Computed values

| Compound | Space group | Theory | Remark | Result |
|---|---|---|---|---|
| CsAgDyCl<sub>5</sub> | #15 | DFT-HSE06 | 4f levels left out | calculated least direct gap 4.80 eV |
| BiIn<sub>2</sub>S<sub>4</sub> | #126 | r²SCAN+rVV10 shifted to the HSE06 gap | - | onset of direct absorption at 1 per μm 2.95 eV; calculated onset above band gap 0.25 eV; onset of direct absorption at 10 per μm 3.05 eV; direct absorption at 589 nm 0.00 per μm; efficiency of an ideal solar cell 0.5 μm thick by direct absorption 4.6 % |